First-principles data

ωB97X-D3(BJ) gives the associated product pair Cu(acac)Cl + BCl2OC(CH3)(CHC(CH3)(O)) of the gas-phase ligand exchange between Cu(acac)2 and BCl3 (doublet; acac: acetylacetonate) a r_Cu–O (bond cleaved in the reaction) of 2.94 Å, a MBO(Cu–O) for the bond broken during the reaction of 0.00, a r_B–Cl (bond cleaved in the reaction) of 3.62 Å, a MBO(B–Cl) for the bond broken during the reaction of 0.04, a Cu–Cl distance (bond formed in the reaction) of 2.18 Å and a MBO of the Cu–Cl bond that forms in the reaction of 0.85.